Simulation summary

According to PBEsol, CeMgP2Ru2 (P-3m1) has a mean atomic volume of 16.0 A^3/atom.
According to PBEsol, F5Ga2Pd (P4/mmm) has a mean atomic volume of 16.7 A^3/atom.
At the r2SCAN level, CrN3VZr (P3m1) (-0.75% biaxial strain parallel to (0001)) (remark: doubtful) shows a mean atomic volume of 10.0 A^3/atom.
At the MACE-MPA-0 (machine-learned potential) level, AgCu3Pd2 (Fddd) shows a mean atomic volume of 14.2 A^3/atom.